[DFT-r2SCAN] orthorhombic Cl3 Li2 Tl1 (Immm, orthorhombic): harmonic mean of the directional hole effective masses = 0.857 m₀
[DFT (LDA)] monoclinic ordered GeI0.75Br1.25 (Cm, monoclinic) (remark: doubtful): harmonic mean of the directional hole effective masses = 1.000 m₀